Calculated properties

SnBi2Sb2Te7 (space group P-3m1), neutral Sn-on-Bi antisite (Sn_Bi), 36-atom supercell, referenced to the pure elements by PBE+D3(BJ) -> ΔEf 0.10 eV
rutile-type zirconium dioxide, neutral O self-interstitial (O_i), supercell of 24 atoms, under oxygen-rich conditions by DFT (LDA) (remark: doubtful: it includes the strain energy of another functional's geometry) -> ΔEf 0.69 eV